* OH-terminated anatase TiO$_{2}$(001) (4.7 terminal OH nm⁻²), Ti atom (in C8H19O3Ti; bonded to 3 O, and to 2 O of the surface) of the adsorbed product of the step O-Ti(OtBu)3* + H2O → O-Ti(OH)(OtBu)2* + tBuOH (earlier: Ti(OtBu)4 binds at O-H and loses OtBu as tBuOH), coverage = 0.78/nm2: r2SCAN+rVV10 (remark: the real surface's full reconstruction is left out; the product may have lower forms) shortest bond length Ti-O 1.78 Å, longest bond length Ti-O 2.12 Å, shortest bond length Ti-O (to the surface) 1.84 Å, longest bond length Ti-O (to the surface) 1.96 Å, height above the adsorbate-free surface's top heavy atom 0.9 Å